First-principles data

## Li2Ba3Fe4As6 [C2/m]
r²SCAN results
volume: 22.3 Å³/atom

## Co$_{2}$Be$_{9}$B [R3m]
r²SCAN results
volume: 7.6 Å³/atom

## Mo$_{9}$Si$_{7}$ [I-42m]
r²SCAN results
volume: 14.0 Å³/atom

## ScAl$_{3}$ [R-3m]
r²SCAN results
volume: 17.1 Å³/atom